| Compound | Symmetry | Method | Result |
|---|---|---|---|
| Au₂Al₂Sn | I4/mmm | r²SCAN | reflectance at 450 nm 70 %; reflectance at 550 nm 75 %; reflectance at 633 nm 76 %; reflectance at 650 nm 76 % |
| Ba₂BeUS₅ | Cmc2₁ | HSE | calculated electronic band gap 2.02 eV |
| Ag2InSe2S | Cc | r²SCAN+rVV10 | avg. Bader vol. (Ag) 22.3 Å3; avg. Bader vol. (In) 20.5 Å3; avg. Bader vol. (Se) 31.2 Å3; avg. Bader vol. (S) 26.4 Å3 |
| SrGaO(BO₃) | Pccn | r²SCAN | Pugh's ratio B/G 2.75; longitudinal wave velocity 5.30 km s⁻¹; shear-wave speed cs 2.62 km s⁻¹; Debye velocity 2.94 km s⁻¹; Debye temperature TD 361 K; minimum phonon thermal conductivity 1.0 W/(m·K) |
| Cs₂LiGaBi₂ | Ibam | r²SCAN+rVV10 | occupied Bi 6s band centre relative to the VBM -10.38 eV; Bi 6p electron count per atom (filled states) 4.1; occupied Bi 6p band centre relative to the VBM -1.56 eV |
| Fe₆Ni₅Zn | Cmmm | r²SCAN | ΔEf -0.08 eV atom⁻¹ |
| CuMnCl₆ | C2/m | r²SCAN+U+rVV10 shifted to the HSE06 gap | calculated absorption onset relative to the band gap 0.16 eV; threshold energy for direct absorption of 10 per micrometer 2.58 eV; absorption coefficient at 589 nm from direct transitions 2.0 per μm; ideal PCE at 0.5 μm absorber thickness (direct transitions only) 22.9 % |
| EuCu₅In | R-3m | r²SCAN | ΔEf -0.18 eV atom⁻¹ |